We ran HSE06 on r2SCAN geometries on an O atom (bonded to 2 In and 2 Zn; 3.62 Å from the defect) at an O vacancy (charge 0; the missing O was bonded to 3 In; nearest metals In at 1.7 Å, In at 2.1 Å, In at 2.4 Å, Ga at 2.9 Å and Ga at 3.5 Å) in amorphous InGaZnO4 (cooled at 3 K/ps) (remark: such values missed their lab check; a learned potential made the glass; the sign means little, as η is near 1) and found that its electric quadrupole coupling constant C_Q of the O-17 nucleus is 2.78 MHz.
We ran r2SCAN+rVV10 on tetragonal (P42/nmc) ZrO2 with Lu on 6.25% of the cation sites and compensating vacancies on 1.56% of the O sites (stress-free, one quasi-random Zr30Lu2O63 cell) and found that its volume/cation is 33.58 Å³.
We ran r2SCAN+rVV10 on one Co atom on free-standing monolayer h-BN with a 21.8° tilt boundary of pentagons and heptagons, with B-B bonds (where it lands from above, in a periodic sheet of 96 atoms) (remark: the cell has a second, opposite boundary) and found that its HOMO energy relative to the vacuum level on the atom's side is -4.02 eV and its E_LUMO vs. vacuum level on the side with the atom is -2.64 eV.
We ran rev-vdW-DF2//r2SCAN+rVV10 on the reaction RuO4 → RuO3* + O* at a full inhibitor layer of butylphosphonic acid (bound by BuPO3H2 → PC4H10O3* + ½ H2; 5.4 per nm²) on bare Cu(111) (1.48 nm² cell) (remark: not checked against measurements; a higher saddle may lie on the way; from a constrained structure, not a true saddle; the adsorbed precursor is ionized, so this holds only at about one per cell; the inhibitors move aside, over an unknown barrier) and found that its reaction barrier from the adsorbed state is 2.49 eV.
We ran DFT (LDA) on ZrO₂:Y,Ga (antipolar Pbca, Y = 3.12% of cations, Ga = 3.12% of cations, compensating V_O = 1.56% of O sites) (fully relaxed, single Zr₃₀YGaO₆₃ SQS) (remark: not checked against measurements) and found that its ΔE relative to the polar Pca2_1 phase is -10.6 meV per formula unit.
When the reaction CO* → C* + O* on Ru(0001) precovered with 9.8 CO per nm² (1.02 nm² cell) is calculated with r2SCAN+rVV10//rev-vdW-DF2 (remark: not checked against measurements), the ΔE_r (each adsorbed species calculated separately) is 0.37 eV.
When IrTe2 (P-3m1) (r2SCAN structure) is calculated with r2SCAN + spin-orbit coupling (remark: without dispersion, so weakly bound layers or chains may lie too far apart), the Sharvin conductance per unit area through the (0001) plane is 0.364 ×10¹⁵ S/m², the Sharvin conductance per unit area through the (10-10) plane is 0.513 ×10¹⁵ S/m², the Sharvin conductance per unit area through the (11-20) plane is 0.518 ×10¹⁵ S/m² and the Sharvin conductance per unit area through the (10-11) plane is 0.463 ×10¹⁵ S/m².
When the surface reaction CO₂_ads → CO_ads + O_ads on single-crystal Ni(111) is calculated with rev-vdW-DF2, the stretched O-C bond length in the TS geometry (bond breaking) is 1.59 Å, the magnitude of the imaginary vibrational wavenumber at the saddle point, slab kept rigid is 422 1/cm, the net Bader charge of the adsorbate at the transition state is -0.90 e and the ΔE_ZPE‡ for the forward reaction is -0.08 eV.
When B1 MgO with 4 substitutional Be on the Mg sublattice per 16-formula-unit supercell ((001) thin film clamped to the TiN substrate lattice, modeled by one SQS in space group P1) is calculated with r2SCAN+rVV10 (remark: not checked against measurements), the average Be–ligand bond length is 1.596 Å, the shortest Be–ligand distance is 1.549 Å, the effective coordination number of Be is 3, the largest deviation of Be from its ideal lattice site is 0.98 Å, the average Mg–ligand bond length is 2.089 Å and the shortest Mg–ligand distance is 1.973 Å.
When barium and tantalum co-doped ZrO₂, monoclinic P21/c polymorph, 3.12% and 6.25% of cation sites respectively (fully relaxed, single Zr₂₉Ta₂BaO₆₄ SQS) is calculated with r2SCAN+rVV10 (remark: not checked against measurements), the ⟨ε_∞⟩ is 4.95.
When the reaction Ru(tmm)(CO)3 → Ru(tmm)(CO)2* + CO (Ru(tmm)(CO)3 = tricarbonyl(trimethylenemethane)ruthenium) at a full inhibitor layer of butylphosphonic acid (bound by BuPO3H2 + OH* → PC4H10O3* + H2O; 0.7 per nm²) on methylated a-SiO₂ (SiOCH model) with 2.8 Si-CH₃ and 1.4 OH per nm² (simulation cell cross-section 1.45 nm²) is calculated with r2SCAN+rVV10 (remark: one patch of a glass that a learned potential made; the slab may have a lower form), the reacting Ru···O separation at the transition state is 3.02 Å and the reacting Ru···C separation at the transition state is 3.18 Å.
When substitutional S on the O site (SO) in baddeleyite (zirconia) (O site with 3 Zr ligands, mean bond length 2.09 Å, net spin moment 1 μB when the charge is +5 and 0 μB when it is +4, metastable geometry at charge +4) is calculated with hybrid DFT (HSE06) (remark: it has rearranged away from the named sites; one charge is never the lowest (negative U); an unsure charge correction), the mass-weighted lattice relaxation ΔQ between the +5 and +4 charge states is 2.31 amu^½ Å and the maximum displacement of any atom between the q = +5 and q = +4 geometries is 0.13 Å.
When vacant O site in amorphous In–Ga oxide (In:Ga = 3:1) (E_F at CBM, ½O₂ as reference state, 180-atom structure no. 3) is calculated with DD-PBE0 (remark: a learned potential made the glass; not checked against measurements), the ΔE_f(min) + ΔE_m(long-range) for charge state +2 is 3.64 eV.
When wurtzite AlN with a pair of Sc atoms on Al sites at the 180° domain wall on (10-10) (zigzag inversion domain boundary IDB*, charge state 0, defect at fractional coordinates (0.333, 0.667, 0) and (-0.333, 0.333, 0.5) of the non-polar parent cell, one defect per 93 Å² of wall) is calculated with r2SCAN on r2SCAN+rVV10 geometries (remark: not checked against measurements), the defect–domain-wall binding energy (positive = attractive) is 0.035 eV and the abs(E_domain 1 − E_domain 2) of the defect is 0.000 eV.
When Pd on Si's site in β-Si3N4 (P63/m) (net spin 1 μB at charge -3 and 0 μB at charge -4) is calculated with HISS (remark: an unsure charge correction; this method missed its lab check), the (3−/4−) CTL above the VBM is 5.36 eV and the (3−/4−) CTL below the CBM is 1.27 eV.
When BCl₃ on hydroxylated β-Ga₂O₃(010) with 5.8 nm⁻² terminal and 5.8 nm⁻² bridging OH (not dissociated, surface concentration 0.73E14 cm-2) is calculated with ωB97M-V//r2SCAN+rVV10 (remark: not checked against measurements; a bond of the surface opens), the adsorption energy (negative if bound) is -1.60 eV.
We ran r2SCAN-D4//ωB97X-D3(BJ) on the gas-phase dissociative electron attachment e⁻ + WCp(CO)2(NO) → WCp(CO)(NO)⁻ + CO (remark: not checked against measurements) and found that its thermodynamic threshold (T = 0 K) is 1.29 eV.
We ran PBE0-D3(BJ) on the gas-phase reaction TeF2 + NH3 → TeF(NH2) + HF (remark: not checked against measurements) and found that its ΔrH(298 K) is -14.9 kJ/mol and its molar reaction entropy Δ_rS_m at 298 K and 1 bar is -6 J/(mol K).
When the etch step (*Si)3Si• + HBr(g) → (*Si)3SiBr + H(g) (the dangling bond taking Br from HBr) on Si(111) whose top-layer Si atoms each carry one F (1.15 nm^2 surface supercell) is calculated with transition-state theory on r2SCAN+rVV10 (remark: this method missed its lab check on barriers; semilocal DFT tends to lower or remove radicals' barriers), the lg(r/s⁻¹) per free surface site at 25 °C, starting from the gas at a pressure of 1 Torr is 0.2, the lg(r/s⁻¹) per free surface site at 250 °C, starting from the gas at a pressure of 1 Torr is 1.9, the lg(r/s⁻¹) per free surface site at 600 °C, starting from the gas at a pressure of 1 Torr is 3.0, the log10 k_ads→TS (s⁻¹) at 25 °C, adsorbed state as reactant is 5.6, the log10 k_ads→TS (s⁻¹) at 250 °C, adsorbed state as reactant is 8.9 and the log10 k_ads→TS (s⁻¹) at 600 °C, adsorbed state as reactant is 10.7.
We ran HISS on interstitial O in amorphous Ga-Zn oxide (Ga:Zn = 5:1) (at a site where it rests at charge 0 as a peroxide ion, with O bonded to Ga at 1.84 Å, and O bonded to Ga at 1.87 Å, Ga at 1.93 Å, Fermi level at the conduction band minimum, against ½O2) (remark: a learned potential made the glass; not checked against measurements, and a related check on crystals missed; one site in one model) and found that its energy required to form the defect in charge state 0 is 1.30 eV and its energy required to form the defect in charge state -2 is -2.95 eV.
We ran B2GP-PLYP-D3(BJ)//ωB97X-D3(BJ) on the gas-phase dissociative ionization e⁻ + n-C3F7OCH3 → CH3OCF2CFCF3 + F⁺ + 2 e⁻ (parent molecule: heptafluoropropyl methyl ether) (remark: this method's mean absolute error is over its lab check's limit) and found that its thermodynamic threshold (T = 0 K) is 22.26 eV.
When a surface Hf atom (bonded to 3 O and 4 F, and to O of the adsorbate; 2.2 Å below the adsorbate-free surface's top heavy atom) beside intact adsorbed Mo(CO)6 on monoclinic HfO₂ (-111) surface after fluorination (18.3 × 10¹⁴ F atoms/cm²) (adsorbed at a surface density of 0.76 × 10¹⁴ per cm²) is calculated with r2SCAN on r2SCAN+rVV10 geometries (remark: the surface is metastable, as it has a lower form; a bond of the surface opens), the Hf Bader charge (ground state) is 2.72 e.
We ran DFT (r2SCAN) on a Zn atom (bonded to 5 O at 1.92 to 2.27 Å) in amorphous phase of In-Ga-Zn-O with 1:1:4 cation stoichiometry (quenched structure 3, no defects) (remark: such values missed their lab check; a learned potential made the glass) and found that its ⁶⁷Zn quadrupolar coupling constant C_Q is -16.6 MHz and its η_Q is 0.45.
We ran harmonic transition-state theory on optB88-vdW//rev-vdW-DF2 on the reaction Ir(EtCp)(cod)* → Ir(cyclo[CCH2CH2CHCHCH2CH2CH])(EtCp)* + H* on Ir(111) precovered with 7.4 O per nm² (1.61 nm² cell, cod: 1,5-cyclooctadiene) (remark: the same calculation in rev-vdW-DF2 missed its lab check on clean surfaces' barriers; any barrier to entering the layer is left out; may be too fast, as any rise to the separated fragments isn't counted) and found that its log10 γ (reaction probability per gas-phase collision with the surface, no blocking by the layer, 300 °C) is -0.5.